Calculated properties

Eu3GaO6 (Cmc21), neutral Xe interstitial, 40-atom cell by r2SCAN -> net spin moment of the cell 72 μB, largest spin moment on one atom 5.963 μB
monoclinic potassium mercury telluride K₂HgTe₂(010) (C2/m, No. 12), slab thickness = 10.6 Å by PBEsol -> ionization potential 4.66 eV